[DFT-r2SCAN] BiO₈RbSe₂ (space group P3̄): mean Rb Bader volume = 28.1 Å3, mean Bi Bader volume = 17.8 Å3, mean Se Bader volume = 8.7 Å3, mean O Bader volume = 18.2 Å3
[DFT-r2SCAN] BaInPdSn₂ (space group I4mm): plasma energy ħω_p = 3.96 eV, rms band velocity at the Fermi level = 7.13 ×10⁵ m/s, ρλ = 23.5 ×10⁻¹⁶ Ω m², minimum unscreened plasma frequency = 3.89 eV, ωp,max = 4.10 eV, product of resistivity and electron mean free path along the most favourable axis = 22.0 ×10⁻¹⁶ Ω m²